Simulation summary

r2SCAN+D3(BJ)-ATM predicts that a neutral O interstitial in alpha-BaZrP2O8 (space group C2/m) (36-atom cell, from the pure elements) has a ΔE_f of 1.73 eV.
OFR2 predicts that neutral V_Ta (site 3 of 3) in ordered Ta0.4375Nb0.5625 (space group Pm-3m, no. 221) (in the niobium-rich limit, using a cell of 32 atoms) (remark: doubtful: it includes the strain energy of another functional's geometry) has a ΔE_f of 2.62 eV.
r²SCAN gives neutral V_Co in Cu2Pt3Co (space group Pmm2, no. 25) (36-atom cell, μ_i = μ_i(pure element)) a ΔE_f of 0.94 eV.
GGA-PBEsol predicts that neutral V_P (site 5 of 5) in Ba2P7I (space group P21/m, no. 11) (40-atom cell, μ_i = μ_i(pure element)) has a ΔE_f of 2.23 eV.
BEEF-vdW predicts that neutral Zr_Pd in PdPtZr6 (space group Pm-3, no. 200) (32-atom cell, μ_i = μ_i(pure element)) (remark: doubtful: it includes the strain energy of another functional's geometry) has a ΔE_f of 1.85 eV.
r2SCAN+D4 gives neutral V_Sr in AuSr2Sb (space group Fm-3m, no. 225) (32-atom cell, μ_i = μ_i(pure element)) (remark: doubtful) a ΔE_f of 3.33 eV.
r²SCAN gives neutral V_W (4-fold site) in W4C3 (space group I4/mmm, no. 139) (in the carbon-rich limit, using a cell of 35 atoms) a ΔE_f of 1.08 eV.
rVV10 predicts that a neutral Sn vacancy in SnClBr (space group Pnma) (24-atom cell, from the pure elements) has a ΔE_f of 3.14 eV.
r2SCAN+SOC predicts that neutral Si_In in InNb4SiC2 (space group P-6m2, no. 187) (32-atom cell, μ_i = μ_i(pure element)) (remark: doubtful: it includes the strain energy of another functional's geometry) has a ΔE_f of 0.39 eV.
r2SCAN+D4 gives neutral V_F (site 2 of 4) in GaF3 (space group Cmcm, no. 63) (in the gallium-rich limit, using a cell of 24 atoms) a ΔE_f of 2.10 eV.
optB88-vdW predicts that neutral Mn_Hf in ordered Hf0.5Ti0.5Mn2 (space group F-43m, no. 216) (24-atom cell, μ_i = μ_i(pure element)) (remark: doubtful: it includes the strain energy of another functional's geometry) has a ΔE_f of 1.54 eV.
GGA-PBEsol predicts that neutral Sn_Si (site 2 of 2) in SnGe9Si2 (space group Cm, no. 8) (36-atom cell, μ_i = μ_i(pure element)) has a ΔE_f of 0.25 eV.
r²SCAN predicts that neutral O_i in monazite-type CaSO4 (space group P21/c, no. 14) (24-atom cell, μ_i = μ_i(pure element)) has a ΔE_f of 2.76 eV.
r²SCAN gives a neutral B vacancy (next to 3 N) in B5N4P (space group Imm2) (70-atom cell, from the pure elements) a ΔE_f of 3.48 eV.
r2SCAN+rVV10 predicts that neutral V_Pt (next to 6 Ag and 6 Pt) in Ag5Pt7 (space group C2/m, no. 12) (in the silver-rich limit, using a cell of 36 atoms) has a ΔE_f of 1.75 eV.
DFT-LDA gives neutral Cd_Zn (site 2 of 2) in Zn2CdMg3Se6 (space group Cm, no. 8) (36-atom cell, μ_i = μ_i(pure element)) (remark: doubtful: it includes the strain energy of another functional's geometry) a ΔE_f of 0.02 eV.
DFT-LDA predicts that neutral V_Ge in Cu3La2Ge (space group Fmmm, no. 69) (36-atom cell, μ_i = μ_i(pure element)) (remark: doubtful: it includes the strain energy of another functional's geometry) has a ΔE_f of 2.27 eV.
r²SCAN predicts that neutral Pt_Ge (site 1 of 4) in Ni4Pt4Ge5Si3 (space group Cm, no. 8) (32-atom cell, μ_i = μ_i(pure element)) has a ΔE_f of 0.64 eV.
GGA-PBEsol gives neutral V_Ga in Ga2PdHf6 (space group P-62m, no. 189) (27-atom cell, μ_i = μ_i(pure element)) a ΔE_f of 3.33 eV.
r²SCAN gives neutral Bi_In in BiIn2Mg (space group P4/mmm, no. 123) (32-atom cell, μ_i = μ_i(pure element)) (remark: doubtful) a ΔE_f of 0.19 eV.
MACE-MPA-0 (machine-learned potential) predicts that neutral V_Pd in GaPdY2 (space group Fm-3m, no. 225) (32-atom cell, μ_i = μ_i(pure element)) has a ΔE_f of 2.00 eV.
r2SCAN+SOC gives neutral Ti_Zr (site 3 of 3) in TiZr5N6 (space group C2/m, no. 12) (36-atom cell, μ_i = μ_i(pure element)) (remark: doubtful: it includes the strain energy of another functional's geometry) a ΔE_f of 0.29 eV.
r²SCAN predicts that neutral Rh_i in RhNiKCl6 (space group P312, no. 149) (27-atom cell, μ_i = μ_i(pure element)) (remark: doubtful) has a ΔE_f of 2.95 eV.
GGA-PBEsol gives a neutral C-on-Ni antisite in NiCN2 (space group Cmcm) (32-atom cell, from the pure elements) a ΔE_f of 2.38 eV.
HSE gives a neutral Ar interstitial in Ag2HgBr4 (space group I-42m) (35-atom cell, from the pure elements) (remark: doubtful: it includes the strain energy of another functional's geometry) a ΔE_f of 0.98 eV.
r²SCAN predicts that neutral P_Ni in Ni4MgP2 (space group P42/mnm, no. 136) (28-atom cell, μ_i = μ_i(pure element)) has a ΔE_f of 1.61 eV.
SevenNet-l3i5 (machine-learned potential) gives neutral O_i in Ga4CuPt2Ba (space group R-3m, no. 166) (32-atom cell, μ_i = μ_i(pure element)) a ΔE_f of -3.43 eV.
GGA-PBEsol gives a neutral O vacancy (site 1 of 2) in CaTi4O8 (space group R-3m) (26-atom cell, from the pure elements) a ΔE_f of 5.85 eV.
r2SCAN+rVV10 gives a neutral Zn interstitial in Y2NiZn7 (space group P-4m2) (30-atom cell, from the pure elements) a ΔE_f of 0.55 eV.
r2SCAN+SOC gives neutral V_Hf (site 1 of 2) in GaCuHf4C2 (space group P-6m2, no. 187) (32-atom cell, μ_i = μ_i(pure element)) a ΔE_f of 5.32 eV.
r²SCAN gives neutral V_Ge in Al4AuCaGe2 (space group R-3m, no. 166) (32-atom cell, μ_i = μ_i(pure element)) a ΔE_f of 2.19 eV.
optB86b-vdW gives a neutral Te vacancy (6-fold site) in a sheet of Bi2Sb2S3Te3 (20-atom cell, from the pure elements) (remark: doubtful: it includes the strain energy of another functional's geometry) a ΔE_f of 1.27 eV.